DFT results

HSE06 on r2SCAN geometries run on amorphous In-Ga-Zn oxide (In:Ga:Zn = 3:2:1), O atom (bonded to 2 In and 1 Ga; to 3 In and 1 Ga without the defect; 3.79 Å from the defect) at interstitial H (charge -1; as a hydroxyl; nearest metals In at 2.5 Å, In at 2.6 Å, Ga at 2.6 Å, In at 2.6 Å and In at 2.8 Å) (remark: such values missed their lab check; a learned potential made the glass; it may ionize in a larger cell; metals trap two of the electrons, and in HSE06 such forms are almost never as stable as charge +1) finished: ¹⁷O QCC (C_Q) = 5.82 MHz
DFT-r2SCAN run on amorphous In-Ga oxide (In:Ga = 1:5), O atom (bonded to 2 In and 2 Ga; 3.27 Å from the defect) at interstitial H (charge +1; as a hydroxyl; nearest metals Ga at 2.3 Å, Ga at 2.5 Å, In at 2.5 Å, Ga at 2.6 Å and Ga at 3.0 Å) (remark: such values missed their lab check; a learned potential made the glass) finished: ¹⁷O QCC (C_Q) = 3.87 MHz, quadrupole asymmetry parameter η = 0.30
HSE06 on r2SCAN geometries run on a-GaZnO (Ga:Zn = 5:1), O atom (bonded to 2 Ga and 1 Zn; 2.51 Å from the defect) at an O vacancy (charge +2; the missing O was bonded to 3 Ga; nearest metals Ga at 2.2 Å, Ga at 2.5 Å, Ga at 2.6 Å, Ga at 3.1 Å and Zn at 3.1 Å) (remark: such values missed their lab check; a learned potential made the glass) finished: ¹⁷O QCC (C_Q) = 6.67 MHz
r2SCAN with semicore states run on amorphous mixed oxide of indium, gallium and zinc in the atomic proportions 2:3:1, O atom (bonded to 3 In and 1 Zn at 2.06 to 2.30 Å), defect-free, quenched sample 8 (remark: such values missed their lab check; a learned potential made the glass) finished: ¹⁷O QCC (C_Q) = -2.43 MHz
DFT-r2SCAN run on a-InGaO (In:Ga = 1:2), O atom (of a hydroxyl; neighbours Ga at 2.03 Å (which has 5 O), Ga at 2.03 Å (5 O), In at 2.15 Å (6 O); H at 0.971 Å; 0.97 Å from the defect) at an O vacancy holding two H (charge +2; as one H on metal and a hydroxyl; the missing O was bonded to 2 In and 1 Ga; nearest metals Ga at 1.9 Å, In at 2.7 Å, Ga at 3.0 Å, Ga at 3.2 Å and In at 3.4 Å) (remark: such values missed their lab check; a learned potential made the glass) finished: ¹⁷O QCC (C_Q) = -6.37 MHz, quadrupole asymmetry parameter η = 0.39
HSE06 on r2SCAN geometries run on amorphous mixed oxide of indium, gallium and zinc in the atomic proportions 1:4:1, O atom (bonded to 1 In and 2 Ga; 2.94 Å from the defect) at an O vacancy (charge 0; the missing O was bonded to 2 Ga and 1 Zn; nearest metals Ga at 1.6 Å, Zn at 1.7 Å, Ga at 2.2 Å, Ga at 2.6 Å and In at 3.3 Å) (remark: such values missed their lab check; a learned potential made the glass) finished: ¹⁷O QCC (C_Q) = 6.32 MHz
LAK on r2SCAN geometries run on amorphous InGaZnO4 (cooled at 3 K/ps), O atom (bonded to 1 In and 2 Ga; 3.52 Å from the defect) at an O vacancy with one H 3.6 Å away (charge -1; as H on metal; the missing O was bonded to 2 In and 1 Zn; the metals nearest to the vacant site are Zn at 1.4 Å, Ga at 1.5 Å, In at 2.4 Å, Zn at 2.9 Å and Zn at 3.5 Å) (remark: such values missed their lab check; a learned potential made the glass; metals trap two of the electrons, and in HSE06 such forms are almost never as stable as charge +1) finished: ¹⁷O QCC (C_Q) = 5.48 MHz
LAK on r2SCAN geometries run on amorphous In-Zn oxide (In:Zn = 2:1), O atom (bonded to 1 In and 3 Zn; 3.73 Å from the defect) at two interstitial H from a split H2 (charge 0; as one H on metal and a hydroxyl; the metals nearest to either H are Zn at 1.7 Å, In at 2.1 Å, In at 2.6 Å, In at 2.8 Å and In at 2.9 Å) (remark: such values missed their lab check; a learned potential made the glass) finished: ¹⁷O QCC (C_Q) = -1.03 MHz
LAK on r2SCAN geometries run on a-InZnO (In:Zn = 1:2), O atom (bonded to 1 In and 3 Zn; 3.14 Å from the defect) at an O vacancy holding one H (charge -1; as H on metal; the missing O was bonded to 3 Zn; nearest metals Zn at 1.7 Å, Zn at 1.7 Å, Zn at 2.8 Å, Zn at 3.1 Å and In at 3.1 Å) (remark: such values missed their lab check; a learned potential made the glass; it may ionize in a larger cell; metals trap two of the electrons, and in HSE06 such forms are almost never as stable as charge +1; includes a lasting rearrangement of the glass) finished: ¹⁷O QCC (C_Q) = 1.62 MHz